DFT results

compound & case & functional & remark & initial-state O 1s core-level binding energy shift relative to the O average in the defect-free film [eV] & O 1s BE shift (initial state only, same atom, defective minus pristine) [eV] \\
\hline
amorphous InGaZnO4 of low density (5.53 g/cm³) & O atom (bonded to 2 In and 2 Zn; 3.43 Å from the defect) at interstitial H (charge -1; as a hydroxyl; nearest metals Ga at 2.6 Å, Ga at 2.7 Å, Zn at 2.8 Å, In at 2.9 Å and In at 3.0 Å) & DFT-r2SCAN & not checked against measurements; a learned potential made the glass; metals trap two of the electrons, and in HSE06 such forms are almost never as stable as charge +1; includes a lasting rearrangement of the glass; without the cell's charged background, about 0.2 eV higher per unit of positive charge; with the core hole its sign may differ & 0.14 & -0.23 \\